Calculated properties

Calculations on P substituting for As in VMn2As (Fm-3m) (1 in 8) with r²SCAN+SOC yield a density of states N(E) averaged over approximately E_F ± 0.4 eV of 0.350 states/eV per atom. With DFT-PBEsol, we obtain for a neutral Mo vacancy (site 2 of 7) in W3Mo13 (Amm2) (32-atom cell) (remark: doubtful) a density of states N(E) averaged over approximately E_F ± 0.4 eV of 0.592 states/eV per atom. With DFT-PBEsol, we obtain for a neutral missing Sc atom (VSc) (site 3 of 4) in rhombohedral Sc8N5 (R-3m, no. 166) (simulation box of 52 atoms) a density of states N(E) averaged over approximately E_F ± 0.4 eV of 0.473 states/eV per atom. Calculations on monoclinic Mn2Al5Cd7 (C2, no. 5) with DFT-PBEsol yield a density of states N(E) averaged over approximately E_F ± 0.4 eV of 0.469 states/eV per atom, a near-E_F spin polarization of -30.33 % and a largest atomic spin magnetic moment of 1.937 μ_B. Calculations on neutral Li at an interstitial site (Li_i) in trigonal Al3N2As (P3m1, no. 156) (simulation box of 36 atoms) with mBEEF yield a density of states N(E) averaged over approximately E_F ± 0.4 eV of 0.097 states/eV per atom. With DFT-r2SCAN, we obtain for a neutral N interstitial in HfN (P63/mmc) (36-atom cell) a density of states N(E) averaged over approximately E_F ± 0.4 eV of 0.212 states/eV per atom. Calculations on Rh (rhodium metal) with BEEF-vdW yield a density of states N(E) averaged over approximately E_F ± 0.4 eV of 1.480 states/eV per atom. Calculations on CuAl2-type AgIn2 with HSE03 (remark: doubtful) yield a density of states N(E) averaged over approximately E_F ± 0.4 eV of 0.331 states/eV per atom. With DFT-r2SCAN, we obtain for tetragonal Fe6GaSi (P4/mmm, no. 123) a density of states N(E) averaged over approximately E_F ± 0.4 eV of 0.734 states/eV per atom, a near-E_F spin polarization of -43.67 % and a largest atomic spin magnetic moment of 2.582 μ_B. With DFT-HSE06, we obtain for monoclinic CaY2Cu2Al7 (C2/m, no. 12) a density of states N(E) averaged over approximately E_F ± 0.4 eV of 0.322 states/eV per atom. With OFR2, we obtain for a neutral missing Pd atom (VPd) (site 3 of 3) in monoclinic Mg6Pd5Sn (C2/m, no. 12) (simulation box of 24 atoms) a density of states N(E) averaged over approximately E_F ± 0.4 eV of 0.350 states/eV per atom. Calculations on a neutral Zn-on-Ti antisite (site 1 of 3) in Ti5Ru6Zn (Immm) (24-atom cell) with DFT-PBEsol yield a density of states N(E) averaged over approximately E_F ± 0.4 eV of 0.572 states/eV per atom. With r²SCAN+SOC, we obtain for a neutral missing In atom (VIn) (5-fold site) in tetragonal CaPt2In7 (I4/mmm, no. 139) (simulation box of 30 atoms) a density of states N(E) averaged over approximately E_F ± 0.4 eV of 0.387 states/eV per atom. With DFT-PBEsol, we obtain for orthorhombic Y2ScIrGa3Ge2 (Amm2, no. 38) a density of states N(E) averaged over approximately E_F ± 0.4 eV of 0.302 states/eV per atom, a Hill shear modulus of 68.91 GPa, a Young's modulus E in the Hill approximation of 169.8 GPa, a Poisson's ratio from the Hill-averaged bulk and shear moduli of 0.232, an isotropic aggregate V_P of 5.062 km s⁻¹ and a speed of sound (shear waves, polycrystal) of 2.989 km s⁻¹. With DFT-r2SCAN, we obtain for Sn incorporated on the Si sublattice (SnSi) in hexagonal Ti4SiN3 (P63/mmc, no. 194) (16.7% Sn substitution) a density of states N(E) averaged over approximately E_F ± 0.4 eV of 0.460 states/eV per atom. With DFT-PBEsol, we obtain for tetragonal CaMg2Au2 (I4/mmm, no. 139) a density of states N(E) averaged over approximately E_F ± 0.4 eV of 0.440 states/eV per atom. Calculations on a neutral missing Pt atom (VPt) (next to 7 Al and 1 Ni) in orthorhombic Pt3NiCuAl7 (Amm2, no. 38) (simulation box of 24 atoms) with mBEEF yield a density of states N(E) averaged over approximately E_F ± 0.4 eV of 0.385 states/eV per atom. With DFT-r2SCAN, we obtain for Se substituting for Po in Ra2CuPoO6 (Fm-3m) (1 in 4) a density of states N(E) averaged over approximately E_F ± 0.4 eV of 0.496 states/eV per atom. Calculations on trigonal Mg3Y3RhCuZn (P3, no. 143) with BEEF-vdW yield a density of states N(E) averaged over approximately E_F ± 0.4 eV of 0.786 states/eV per atom. Calculations on HfTi5Nb2N8 (I4/mmm) with DFT-PBEsol yield a density of states N(E) averaged over approximately E_F ± 0.4 eV of 0.428 states/eV per atom, a Hill shear modulus of 193.8 GPa, a Young's modulus E in the Hill approximation of 479.6 GPa, a C11 of 546.8 GPa, a C12 of 242.5 GPa and a C13 of 120.7 GPa. With vdW-DF2, we obtain for HfZr3Co4Zn4 (Cm) a density of states N(E) averaged over approximately E_F ± 0.4 eV of 0.625 states/eV per atom. With DFT-r2SCAN, we obtain for K incorporated on the Sr sublattice (KSr) in tetragonal SrZn2Al6 (P4/mmm, no. 123) (substituted fraction x = 1/4) a density of states N(E) averaged over approximately E_F ± 0.4 eV of 0.384 states/eV per atom. With r²SCAN+rVV10, we obtain for Ni incorporated on the Au sublattice (NiAu) in L12 Au3Cu (substituted fraction x = 1/24) a density of states N(E) averaged over approximately E_F ± 0.4 eV of 0.292 states/eV per atom. Calculations on rhombohedral Ca2Pd3Zn (R-3m, no. 166) with DFT (LDA) yield a density of states N(E) averaged over approximately E_F ± 0.4 eV of 0.336 states/eV per atom. Calculations on a neutral S antisite on the Se site (SSe) in tetragonal ordered ScSe0.8S0.2 (I4/m, no. 87) (simulation box of 30 atoms) with r²SCAN+rVV10 (remark: doubtful: the average over energy may be far from the value at the Fermi level itself, and can even change the other way) yield a density of states N(E) averaged over approximately E_F ± 0.4 eV of 0.490 states/eV per atom. With DFT-PBEsol, we obtain for a neutral missing Ge atom (VGe) in tetragonal BaPtIrGe2 (I-4m2, no. 119) (simulation box of 25 atoms) a density of states N(E) averaged over approximately E_F ± 0.4 eV of 0.382 states/eV per atom. Calculations on Pd incorporated on the Ir sublattice (PdIr) (site 3 of 4) in tetragonal Hf2ZrIr9 (P4/mmm, no. 123) (11.1% Pd substitution) with DFT-HSE06 yield a density of states N(E) averaged over approximately E_F ± 0.4 eV of 0.455 states/eV per atom. With WC, we obtain for monoclinic HfSi2 (hafnium disilicide) (P21/m, no. 11) a density of states N(E) averaged over approximately E_F ± 0.4 eV of 0.294 states/eV per atom. With MGGAC, we obtain for a neutral Ag-on-Al antisite in Ca5Ag2Al (Fmmm) (32-atom cell) a density of states N(E) averaged over approximately E_F ± 0.4 eV of 0.597 states/eV per atom. Calculations on Se substituting for S in NbS (P-6m2) (12.5% Se) with vdW-DF-cx (remark: doubtful: the cells may differ in a second way, such as a distortion that only some of them made, so their differences needn't come from the stated change) yield a density of states N(E) averaged over approximately E_F ± 0.4 eV of 0.577 states/eV per atom. With HSE06+D3(BJ), we obtain for monoclinic NbSn2S6 (C2/m, no. 12) a density of states N(E) averaged over approximately E_F ± 0.4 eV of 0.168 states/eV per atom. Calculations on a neutral missing Te atom (VTe) (3-fold site) in cubic Cr4AlTe8 (F-43m, no. 216) (simulation box of 26 atoms) with rVV10 yield a density of states N(E) averaged over approximately E_F ± 0.4 eV of 0.299 states/eV per atom, a near-E_F spin polarization of 72.81 %, a net spin magnetic moment per cell of 23.98 μ_B and a largest atomic spin magnetic moment of 3.292 μ_B.